monoclinic ZrO2 (space group P21/c), C_i defect, net spin 1 μB at charge +3 and 0 μB at charge +2, in a metastable form at charge +2
functional: HSE06 hybrid DFT
remark: one charge is never the lowest (negative U); such values missed their lab check
emission linewidth at 0 K for electron capture by the +3 charge state: 0.62 eV

bilayer of GaSe-type GaInS2 (S-In-Ga-S from the bottom) on SnS2 in AbC BaaB stacking, sites lettered from the bottom, anions in capitals, strained to a common lattice
functional: HSE06-D3(BJ) on r2SCAN+rVV10 geometries
remark: not checked against measurements; sensitive to the layer spacing, which this method didn't relax
energy relative to AbC AccA stacking: 7.15 meV per unit cell

(2×1) dimer reconstruction of silicon (100) bearing one chemisorbed hydrogen atom on each dimer atom, reaction Si-H* + Pt(acac)2 → Si-Pt(acac)* + Hacac (ligand exchange on a hydrogen-ended surface), 1.18 nm² cell
functional: r2SCAN+rVV10
outward dipole moment change Δμ per cell after the reaction step, relative to the surface before it, excluding any gas-phase product: 0.40 e Å

amorphous In-Zn oxide (In:Zn = 1:2), H atom (of a hydroxyl; nearest O at 0.986 and 1.74 Å; its O has Zn at 1.99 Å (which has 4 O), Zn at 2.03 Å (4 O), Zn at 2.12 Å (6 O)) at interstitial H (charge +1; as a hydroxyl; nearest metals Zn at 2.3 Å, Zn at 2.4 Å, In at 2.5 Å, Zn at 2.5 Å and Zn at 2.6 Å)
functional: r2SCAN meta-GGA
remark: such values missed their lab check, which had only other elements; a learned potential made the glass
electric quadrupole coupling constant C_Q of the ²H nucleus: 0.223 MHz
electric field gradient asymmetry parameter: 0.05

baddeleyite-type HfO2, nearest-neighbor H_i–Nb_Hf pair, charge -1, spin 1/2, about C1 symmetry, nucleus: O with 3 Hf at 2.14 to 2.19 Å, 1 Nb at 2.25 Å and 1 H at 2.26 Å, 2.25 Å from the atom with the most spin
functional: r2SCAN on HSE06 geometries
eQV_zz/h at the ¹⁷O nucleus: 0.90 MHz
net spin within the atom's Voronoi cell: 0.017 electrons

BN (space group F-43m), Si on B's site next to Si on B's site, in its lowest form at each charge
functional: DD-r2SCAN
remark: not checked against measurements
algebraically smallest eigenvalue of Pij, the elastic dipole tensor, in the 0 charge state (positive if the crystal expands): 28.5 eV
middle principal value of the elastic dipole tensor Pij at q = 0 (positive = expands the crystal): 40.2 eV
largest principal value of the elastic dipole tensor in charge state 0 (positive for lattice expansion): 41.3 eV

ligand substitution [Y(C2H3O2)(H2O)6]²⁺ + C2H3O2⁻ ⇄ [Y(C2H3O2)2(H2O)5]⁺ + H2O in aqueous medium, ligand, in any protonation state: acetate
functional: ωB97M-V/SMD//B3LYP-D4 with no outer waters
remark: this method missed its lab check; the method's mean absolute error on like measurements is 9.3 log units
binding constant expressed as log10 K at 25 °C: 8.3
standard reaction free energy ΔG° at 25 °C: -47.2 kJ/mol

amorphous In-Ga oxide (In:Ga = 2:1), Ga atom (bonded to 5 O at 1.88 to 1.95 Å), defect-free, quenched sample 7
functional: r2SCAN with semicore states
remark: such values missed their lab check; a learned potential made the glass
gallium-71 quadrupolar coupling C_Q: 21.8 MHz

a-In–Ga–Zn–O with cation ratio In:Ga:Zn = 2:3:1, O atom (bonded to 2 In and 2 Ga; 3.18 Å from the defect) at an O vacancy (charge 0; the missing O was bonded to 2 In and 2 Ga; nearest metals In at 1.9 Å, Ga at 1.9 Å, Ga at 2.4 Å, In at 2.4 Å and In at 3.6 Å)
functional: r2SCAN meta-GGA
remark: such values missed their lab check; a learned potential made the glass; the sign means little, as η is near 1
¹⁷O quadrupolar coupling constant C_Q: 2.57 MHz
electric field gradient asymmetry parameter: 0.90

In-Ga-O in the amorphous phase (In:Ga at. ratio 1:2), Ga atom (bonded to 5 O at 1.85 to 2.04 Å), defect-free, quenched sample 6
functional: LAK on r2SCAN geometries
remark: such values missed their lab check; a learned potential made the glass
gallium-71 quadrupolar coupling C_Q: 12.7 MHz

the reaction Ir(cyclo[CCHCHCHCH])(cod)* → Ir(cod)* + cyclo[CCHCHCHCH]* on Ir(100), cod: 1,5-cyclooctadiene
functional: harmonic transition-state theory on RPBE//rev-vdW-DF2
remark: only an estimate, as no saddle converged
log10 of the reverse rate constant in s⁻¹ at 300 °C, per site at unit coverages: 9.9

TiSi2 (space group Cmcm), Ta migration by the vacancy mechanism, on Ti's site, paired with a vacancy of Ti, axes a < c < b, rich limits set by the pure elements or spontaneous vacancies, ignoring other compounds
functional: optB86b-vdW on r2SCAN geometries
remark: the same calculation in r2SCAN missed its lab check; an upper bound; diffusion in real samples may be far faster
diffusion activation energy at the equilibrium vacancy concentration under Ti-rich conditions: 7.95 eV
diffusion activation energy at the equilibrium vacancy concentration under Si-rich conditions: 6.26 eV